Crystal  Space group  Method  Density [g/cc]  Energy relative to the most stable decomposition products [meV/atom]  Cohesive energy per atom [eV per atom]  DOS at EF [per eV per atom]
Sr₂Mg₁₁Cd₆  R3̄m  DFT-r2SCAN  4.02  15  1.67  0.44
Nb13Pt3  Fm-3  DFT-r2SCAN  10.60  -28  6.66  0.80